DFT results

r2SCAN with HSE06 band edges run on triclinic Ag₃Cu₃P₂S₈ [P1], point defect As_S, 1a (0.86, 0.82, 0.28) (remark: further charges may be stable) finished: unpaired electrons (charge 0) = 1, unpaired electrons (charge -1) = 0.00
r2SCAN+rVV10 with HSE06 band edges run on ScI3 [R-3], interstitial Li (remark: further charges may be stable) finished: unpaired electrons (charge +1) = 0.00, unpaired electrons (charge 0) = 1
r2SCAN with HSE06 band edges run on distorted antiperovskite Ca₃AsN, point defect Eu_Ca, crystallographic site 4c, frac. coords. [0.01, 0.25, 0.04] finished: unpaired electrons (charge +1) = 6, unpaired electrons (charge 0) = 7
r2SCAN with HSE06 band edges run on hexagonal SrGa₁₂O₁₉ [P6₃/mmc], point defect Vac_O, Wyckoff site 6h, x = 0.82, y = 0.64, z = 0.25 (remark: further charges may be stable; By its imaginary polar vibration the perfect crystal would distort at 0 K, and these numbers are for the undistorted form) finished: unpaired electrons (charge +2) = 0.00, unpaired electrons (charge +1) = 1, unpaired electrons (charge 0) = 0.00